compound; space group; case; functional; result
Sr2CuO3 (distrontium cuprate); No. 71; Pt substitutional on Cu (Pt(Cu)), 1 out of 5; optPBE-vdW; density of states within about 0.4 eV of the Fermi level 0.141 states/eV per atom
Sr2MgIr4Sb3; No. 115; -; PBEsol; density of states within about 0.4 eV of the Fermi level 0.509 states/eV per atom
CoPtNi2Al4; No. 139; In substitutional on Al (In(Al)), 1 out of 16; MGGAC; "density of states within about 0.4 eV of the Fermi level 0.312 states/eV per atom; spin polarisation near the Fermi level -4.13 %; net spin moment of the cell 7.261 μB; largest spin moment on one atom 1.485 μB"
Hf2InN; No. 166; O substitutional on N (O(N)), 1 out of 7; rMS-RPBEl; density of states within about 0.4 eV of the Fermi level 0.380 states/eV per atom
Y4Co3Ga; No. 25; -; WC; "density of states within about 0.4 eV of the Fermi level 1.024 states/eV per atom; spin polarisation near the Fermi level -15.66 %; largest spin moment on one atom 0.665 μB"
NbW7; P4/mmm; Hf substituting for Nb, 1 in 4; optB88-vdW; density of states within about 0.4 eV of the Fermi level 0.421 states/eV per atom
Cu3Au-type MnPt3; -; Mg substitutional on Pt (Mg(Pt)), 1 out of 24; r2SCAN; "density of states within about 0.4 eV of the Fermi level 0.617 states/eV per atom; spin polarisation near the Fermi level 15.61 %; net spin moment of the cell 34.77 μB; largest spin moment on one atom 3.984 μB"
Sc5ZrRu6; C2/m; Y substituting for Sc (site 3 of 3), 1 in 10; HSE06; density of states within about 0.4 eV of the Fermi level 0.472 states/eV per atom
Cu3BiO4; No. 223; S substitutional on O (S(O)), 1 out of 16; HISS; density of states within about 0.4 eV of the Fermi level 0.304 states/eV per atom
Y2NiAl8; P4/mmm; -; r2SCAN; density of states within about 0.4 eV of the Fermi level 0.289 states/eV per atom
Hf3Rh2In3; P-62m; Fe substituting for Rh, 1 in 6; AM05; density of states within about 0.4 eV of the Fermi level 0.495 states/eV per atom
La2AgSi2; No. 127; neutral interstitial B (B(i)), simulation box of 30 atoms; PBEsol; density of states within about 0.4 eV of the Fermi level 0.557 states/eV per atom
θ-tantalum nitride; -; H substitutional on N (H(N)), 25% H-doped; r2SCAN+SOC; density of states within about 0.4 eV of the Fermi level 0.300 states/eV per atom
La10Sn4O3; No. 139; -; PBEsol; density of states within about 0.4 eV of the Fermi level 0.867 states/eV per atom
gamma-Nb4N3; -; Se substitutional on N (Se(N)) (site 1 of 2), 1 out of 15; SOGGA11; density of states within about 0.4 eV of the Fermi level 0.420 states/eV per atom
TiZrO; No. 156; -; PBEsol; "density of states within about 0.4 eV of the Fermi level 0.458 states/eV per atom; shear modulus (Hill average) 90.19 GPa; Young's modulus (Hill average) 231.8 GPa; elastic constant C11 311.8 GPa; elastic constant C12 89.96 GPa; elastic constant C13 124.4 GPa"
Ca4PtBiO; No. 107; neutral O vacancy defect (v(O)), simulation box of 35 atoms; HSE06; density of states within about 0.4 eV of the Fermi level 0.308 states/eV per atom
ordered In0.6Ga0.4P0.2Sb0.8; No. 44; As substitutional on Sb (As(Sb)) (site 1 of 4), 1 out of 12; PBEsol; density of states within about 0.4 eV of the Fermi level 0.066 states/eV per atom
CaRh3Ga2; P6/mmm; neutral H interstitial, 36-atom cell; r2SCAN; density of states within about 0.4 eV of the Fermi level 0.502 states/eV per atom
CoNi4Si10; C2/m; neutral Co-on-Si antisite (site 1 of 5), 45-atom cell; HSE06; density of states within about 0.4 eV of the Fermi level 0.182 states/eV per atom
Pd13Cu3; No. 38; -; SOGGA; density of states within about 0.4 eV of the Fermi level 1.482 states/eV per atom
ScPd5Sb; No. 123; neutral Pd vacancy defect (v(Pd)) (12-fold site), simulation box of 28 atoms; MN15-L; density of states within about 0.4 eV of the Fermi level 0.260 states/eV per atom
Ba2V5O9; No. 123; N substitutional on O (N(O)) (site 4 of 4), 1 out of 18; r2SCAN; density of states within about 0.4 eV of the Fermi level 0.351 states/eV per atom
Mn3Fe3Co2Ni4; No. 99; Pt substitutional on Ni (Pt(Ni)) (site 1 of 4), 12.5% Pt-doped; r2SCAN; "density of states within about 0.4 eV of the Fermi level 0.821 states/eV per atom; spin polarisation near the Fermi level -16.63 %; net spin moment of the cell 46.53 μB; largest spin moment on one atom 3.416 μB"